Calculated properties

When TiTa2C2 [Immm, #71] is calculated with SevenNet-0 (machine-learned potential), the formation energy per atom is -0.70 eV/atom. As measured, CrSi2 (hexagonal, P6222) has a formation enthalpy of -100.5 kJ/mol, or -0.3472 eV/atom (298 K). We ran SCAN on CrSi2 [P4/mmm, #123] (remark: not the ground state; doubtful: it includes the strain energy of another functional's geometry) and found that its formation energy per atom is -0.09 eV/atom. When ZrAuCl6 [P-1, #2] is calculated with PBEsol (remark: doubtful: it includes the strain energy of another functional's geometry), the formation energy per atom is -1.18 eV/atom. We ran MACE-MPA-0 (machine-learned potential) on AgCuZnGeTe4 [I-4, #82] and found that its formation energy per atom is -0.20 eV/atom. We ran WC on SrZrO2Te [P4mm, #99] and found that its formation energy per atom is -2.62 eV/atom. When Ti2CuAl [Pmmm, #47] is calculated with r2SCAN, the formation energy per atom is -0.25 eV/atom. We ran LDA on Ba2HfZrN4 [I-4] (remark: doubtful: it includes the strain energy of another functional's geometry) and found that its formation energy per atom is -1.54 eV/atom. When BaAgSn [P-6m2] is calculated with r2SCAN, the formation energy per atom is -0.54 eV/atom. We ran LDA on Mg3CuS3Se [Cm, #8] and found that its formation energy per atom is -1.00 eV/atom. We ran MACE-MPA-0 (machine-learned potential) on Ni2Cu3 [R-3m] and found that its formation energy per atom is 0.01 eV/atom. We ran r2SCAN on ordered ZrTa1.5Nb1.5O6 [P1, #1] and found that its formation energy per atom is -2.88 eV/atom. We ran WC on MgSc2In [Pmmm, #47] and found that its formation energy per atom is -0.29 eV/atom. We ran r2SCAN on MgPtPd2 [P4/mmm, #123] and found that its formation energy per atom is -0.52 eV/atom. We ran r2SCAN on ordered Ba0.5Ca0.5S [R-3m, #166] and found that its formation energy per atom is -2.41 eV/atom. We ran r2SCAN+rVV10 on Cd2Hg2Zn3Te7 [R3m, #160] and found that its formation energy per atom is -0.40 eV/atom. We ran HSE06 on TiAgNiAl [F-43m] (remark: doubtful: it includes the strain energy of another functional's geometry) and found that its formation energy per atom is -0.27 eV/atom.